With HSE06 (partly with r2SCAN force constants) + T-matrix and Boltzmann transport, we obtain for the $\mathrm{Na_{C}}$ defect in 3C-silicon carbide (charge +3, Na relaxed off the site, no free-carrier scattering, 1e20 defects/cm³) (remark: the same calculation in r2SCAN missed its lab check on dopants that give free carriers; the defect's scattering is probably a little low; from a small supercell, whose images affect the defect strongly; rough, as an atom is too loosely held to be harmonic) a suppression of the phonon thermal conductivity at room temperature of 77 % and an added lattice thermal resistivity Δ(1/κ$_L$) at room temperature of 6.1 m K/kW.
Calculations on In on Si's site in zinc-blende GeSi (F-43m) (ordered model, charge -1, no free-carrier scattering, 1e20 defects/cm³) with HSE06 (partly with r2SCAN force constants) + T-matrix and Boltzmann transport (remark: the same calculation in r2SCAN missed its lab check on dopants that give free carriers; the real, disordered material conducts heat much less well) yield a suppression of the phonon thermal conductivity at room temperature of 62 % and an added lattice thermal resistivity Δ(1/κ$_L$) at room temperature of 12 m K/kW.
Calculations on the $\mathrm{H_{C}}$ defect in cubic C (carbon) (Fd$\bar{3}$m, cubic) (charge +1, H relaxed off the site, no free-carrier scattering, 1e20 defects/cm³) with PBEsol (partly with r2SCAN force constants) + T-matrix and Boltzmann transport (remark: the same calculation in r2SCAN missed its lab check on dopants that give free carriers; from a small supercell, whose images affect the defect strongly) yield a suppression of the phonon thermal conductivity at room temperature of 71 % and an added lattice thermal resistivity Δ(1/κ$_L$) at room temperature of 1.0 m K/kW.
With r2SCAN + T-matrix and Boltzmann transport, we obtain for the $\mathrm{P_{Al}}$ defect in AlAs (aluminum arsenide) (charge +2, no free-carrier scattering, 1e20 defects/cm³) (remark: this method missed its lab check on dopants that give free carriers; the defect's scattering is probably a little low) a suppression of the phonon thermal conductivity at room temperature of 41 % and an added lattice thermal resistivity Δ(1/κ$_L$) at room temperature of 7.0 m K/kW.
Calculations on the $\mathrm{Na_{i}}$ defect in c-boron nitride (charge +1, no free-carrier scattering, 1e20 defects/cm³) with PBEsol (partly with r2SCAN force constants) + T-matrix and Boltzmann transport (remark: the same calculation in r2SCAN missed its lab check on dopants that give free carriers; the defect's scattering is probably a little low) yield a suppression of the phonon thermal conductivity at room temperature of 63 % and an added lattice thermal resistivity Δ(1/κ$_L$) at room temperature of 2.0 m K/kW.
With r2SCAN + T-matrix and Boltzmann transport, we obtain for the $\mathrm{Cu_{i}}$ defect in InP (indium phosphide) (charge +1, no free-carrier scattering, 1e20 defects/cm³) (remark: this method missed its lab check on dopants that give free carriers; the defect's scattering is probably a little low; rough, as an atom is too loosely held to be harmonic) a suppression of the phonon thermal conductivity at room temperature of 60 % and an added lattice thermal resistivity Δ(1/κ$_L$) at room temperature of 24 m K/kW.
Calculations on As on B's site in zinc-blende BP (F-43m) (charge +2, no free-carrier scattering, 1e20 defects/cm³) with r2SCAN + T-matrix and Boltzmann transport (remark: this method missed its lab check on dopants that give free carriers) yield a suppression of the phonon thermal conductivity at room temperature of 65 % and an added lattice thermal resistivity Δ(1/κ$_L$) at room temperature of 3.9 m K/kW.
Calculations on the $\mathrm{P_{Al}}$ defect in sapphire (alumina) (neutral, 1e20 defects/cm³, averaged over directions) with r2SCAN + T-matrix and Boltzmann transport (remark: this method missed its lab check) yield a suppression of the phonon thermal conductivity at room temperature of 20 % and an added lattice thermal resistivity Δ(1/κ$_L$) at room temperature of 6.3 m K/kW.
Calculations on Sb on Ga's site in β-Ga2O3 (C2/m) (octahedral Ga site, neutral, 1e20 defects/cm³, averaged over directions) with HSE06 (partly with r2SCAN force constants) + T-matrix and Boltzmann transport (remark: the same calculation in r2SCAN missed its lab check; probably a little high, from the phonon mesh) yield a suppression of the phonon thermal conductivity at room temperature of 23 % and an added lattice thermal resistivity Δ(1/κ$_L$) at room temperature of 18 m K/kW.
With PBEsol (partly with r2SCAN force constants) + T-matrix and Boltzmann transport, we obtain for the $\mathrm{Fe_{Sn}}$ defect in rutile tin dioxide (P4$_2$/mnm, tetragonal) (charge +1, 3 unpaired electrons, no free-carrier scattering, 1e20 defects/cm³, averaged over directions) (remark: the same calculation in r2SCAN missed its lab check on dopants that give free carriers; the defect's scattering is probably a little low; leaves out scattering by the defect's spin or reorientation; the change in the bonds probably reaches beyond the atoms calculated; sensitive to a small gap between the defect's levels) a suppression of the phonon thermal conductivity at room temperature of 20 % and an added lattice thermal resistivity Δ(1/κ$_L$) at room temperature of 6.6 m K/kW.
Calculations on N on O's site in monoclinic ZrO2 (P21/c) (threefold O site, charge -1, no free-carrier scattering, 1e20 defects/cm³, averaged over directions) with PBEsol (partly with r2SCAN force constants) + T-matrix and Boltzmann transport (remark: the same calculation in r2SCAN missed its lab check on dopants that give free carriers; the defect's scattering is probably a little low; the host's anharmonic force constants fit less well than usual) yield a suppression of the phonon thermal conductivity at room temperature of 2.1 % and an added lattice thermal resistivity Δ(1/κ$_L$) at room temperature of 2.0 m K/kW.
Calculations on the $\mathrm{Ta_{In}}$ defect in bixbyite indium oxide (Ia$\bar{3}$, cubic) (C2-symmetric In site, charge +2, no free-carrier scattering, 1e20 defects/cm³) with r2SCAN + T-matrix and Boltzmann transport (remark: this method missed its lab check on dopants that give free carriers; the defect's scattering is probably a little low) yield a suppression of the phonon thermal conductivity at room temperature of 10 % and an added lattice thermal resistivity Δ(1/κ$_L$) at room temperature of 8.3 m K/kW.
Calculations on a vacancy on O's site in ZnInGaO4 (R3m) (ordered model, (1 Zn + 3 In)-coordinated O site, neutral, 1e20 defects/cm³, averaged over directions) with PBEsol (partly with r2SCAN force constants) + T-matrix and Boltzmann transport (remark: the same calculation in r2SCAN missed its lab check; the real, disordered material conducts heat much less well; probably a little high, from the phonon mesh; a lower structure may have been missed; this charge state may not be the stable one) yield a suppression of the phonon thermal conductivity at room temperature of 33 % and an added lattice thermal resistivity Δ(1/κ$_L$) at room temperature of 22 m K/kW.
With r2SCAN + T-matrix and Boltzmann transport, we obtain for the $\mathrm{N_{As}}$ defect in GaAs (gallium arsenide) (neutral, 1e20 defects/cm³) (remark: this method missed its lab check) a suppression of the phonon thermal conductivity at room temperature of 26 % and an added lattice thermal resistivity Δ(1/κ$_L$) at room temperature of 8.3 m K/kW.
Calculations on the $\mathrm{F_{i}}$ defect in Si (silicon) (charge -1, no free-carrier scattering, 1e20 defects/cm³) with PBEsol (partly with r2SCAN force constants) + T-matrix and Boltzmann transport (remark: the same calculation in r2SCAN missed its lab check on dopants that give free carriers) yield a suppression of the phonon thermal conductivity at room temperature of 33 % and an added lattice thermal resistivity Δ(1/κ$_L$) at room temperature of 3.7 m K/kW.
Calculations on the $\mathrm{P_{Si}}$ defect in β-silicon nitride (charge +1, no free-carrier scattering, 1e20 defects/cm³, averaged over directions) with r2SCAN + T-matrix and Boltzmann transport (remark: this method missed its lab check on dopants that give free carriers; the defect's scattering is probably a little low; this method makes the pure crystal's conductivity far too high; a defect's relative effect may be much too large) yield a suppression of the phonon thermal conductivity at room temperature of 8.1 %.
Calculations on the $\mathrm{As_{i}}$ defect in Ge (germanium) (charge -1, no free-carrier scattering, 1e20 defects/cm³) with HSE06 (partly with r2SCAN force constants) + T-matrix and Boltzmann transport (remark: the same calculation in r2SCAN missed its lab check on dopants that give free carriers; from a small supercell, whose images affect the defect strongly) yield a suppression of the phonon thermal conductivity at room temperature of 52 % and an added lattice thermal resistivity Δ(1/κ$_L$) at room temperature of 16 m K/kW.
With HSE06 (partly with r2SCAN force constants) + T-matrix and Boltzmann transport, we obtain for a vacancy on N's site in wurtzite InN (P63mc) (charge +3, no free-carrier scattering, 1e20 defects/cm³, averaged over directions) (remark: the same calculation in r2SCAN missed its lab check on dopants that give free carriers; the defect's scattering is probably a little low; a lower structure may have been missed; this charge state may not be the stable one) a suppression of the phonon thermal conductivity at room temperature of 67 % and an added lattice thermal resistivity Δ(1/κ$_L$) at room temperature of 15 m K/kW.
Calculations on the $\mathrm{Li_{i}}$ defect in monoclinic hafnium oxide (P2$_1$/c, monoclinic) (charge +1, no free-carrier scattering, 1e20 defects/cm³, averaged over directions) with PBEsol (partly with r2SCAN force constants) + T-matrix and Boltzmann transport (remark: the same calculation in r2SCAN missed its lab check on dopants that give free carriers; the defect's scattering is probably a little low; the host's anharmonic force constants fit less well than usual) yield a suppression of the phonon thermal conductivity at room temperature of 8.4 % and an added lattice thermal resistivity Δ(1/κ$_L$) at room temperature of 7.0 m K/kW.
With r2SCAN + T-matrix and Boltzmann transport, we obtain for the $\mathrm{Pb_{Al}}$ defect in AlN (aluminum nitride) (charge -1, no free-carrier scattering, 1e20 defects/cm³, averaged over directions) (remark: this method missed its lab check on dopants that give free carriers; the defect's scattering is probably a little low) a suppression of the phonon thermal conductivity at room temperature of 73 % and an added lattice thermal resistivity Δ(1/κ$_L$) at room temperature of 8.0 m K/kW.
Calculations on Mg on Al's site in zinc-blende AlP (F-43m) (charge -1, no free-carrier scattering, 1e20 defects/cm³) with r2SCAN + T-matrix and Boltzmann transport (remark: this method missed its lab check on dopants that give free carriers; the defect's scattering is probably a little low) yield a suppression of the phonon thermal conductivity at room temperature of 29 % and an added lattice thermal resistivity Δ(1/κ$_L$) at room temperature of 3.8 m K/kW.
Calculations on Si on Ga's site in zinc-blende GaP (F-43m) (charge +1, no free-carrier scattering, 1e20 defects/cm³) with HSE06 (partly with r2SCAN force constants) + T-matrix and Boltzmann transport (remark: the same calculation in r2SCAN missed its lab check on dopants that give free carriers; the defect's scattering is probably a little low) yield a suppression of the phonon thermal conductivity at room temperature of 32 % and an added lattice thermal resistivity Δ(1/κ$_L$) at room temperature of 4.1 m K/kW.
Calculations on the $\mathrm{Si_{As}}$ defect in cubic boron arsenide (F$\bar{4}$3m, cubic) (charge -1, no free-carrier scattering, 1e20 defects/cm³) with PBEsol (partly with r2SCAN force constants) + T-matrix and Boltzmann transport (remark: the same calculation in r2SCAN missed its lab check on dopants that give free carriers) yield a suppression of the phonon thermal conductivity at room temperature of 80 % and an added lattice thermal resistivity Δ(1/κ$_L$) at room temperature of 3.2 m K/kW.
With HSE06 (partly with r2SCAN force constants) + T-matrix and Boltzmann transport, we obtain for the $\mathrm{Ir_{Ga}}$ defect in GaN (gallium nitride) (charge +2, no free-carrier scattering, 1e20 defects/cm³, averaged over directions) (remark: the same calculation in r2SCAN missed its lab check on dopants that give free carriers; the defect's scattering is probably a little low; from a small supercell, whose images affect the defect strongly) a suppression of the phonon thermal conductivity at room temperature of 63 % and an added lattice thermal resistivity Δ(1/κ$_L$) at room temperature of 7.3 m K/kW.
With PBEsol (partly with r2SCAN force constants) + T-matrix and Boltzmann transport, we obtain for the $\mathrm{Au_{Mg}}$ defect in MgO (magnesium oxide) (charge -1, no free-carrier scattering, 1e20 defects/cm³) (remark: the same calculation in r2SCAN missed its lab check on dopants that give free carriers; the defect's scattering is probably a little low; may not be converged in the phonon mesh) a suppression of the phonon thermal conductivity at room temperature of 32 % and an added lattice thermal resistivity Δ(1/κ$_L$) at room temperature of 8.9 m K/kW.
With r2SCAN + T-matrix and Boltzmann transport, we obtain for the $\mathrm{Ge_{Sb}}$ defect in GaSb (gallium antimonide) (charge -1, no free-carrier scattering, 1e20 defects/cm³) (remark: this method missed its lab check on dopants that give free carriers; the defect's scattering is probably a little low) a suppression of the phonon thermal conductivity at room temperature of 14 % and an added lattice thermal resistivity Δ(1/κ$_L$) at room temperature of 4.5 m K/kW.
With r2SCAN + T-matrix and Boltzmann transport, we obtain for the $\mathrm{Ge_{Sb}}$ defect in AlSb (aluminum antimonide) (charge -1, no free-carrier scattering, 1e20 defects/cm³) (remark: this method missed its lab check on dopants that give free carriers; the defect's scattering is probably a little low) a suppression of the phonon thermal conductivity at room temperature of 34 % and an added lattice thermal resistivity Δ(1/κ$_L$) at room temperature of 8.1 m K/kW.
With r2SCAN + T-matrix and Boltzmann transport, we obtain for the $\mathrm{Ga_{Ge}}$ defect in rutile germanium dioxide (charge -1, no free-carrier scattering, 1e20 defects/cm³, averaged over directions) (remark: this method missed its lab check on dopants that give free carriers; the defect's scattering is probably a little low) a suppression of the phonon thermal conductivity at room temperature of 3.7 % and an added lattice thermal resistivity Δ(1/κ$_L$) at room temperature of 0.71 m K/kW.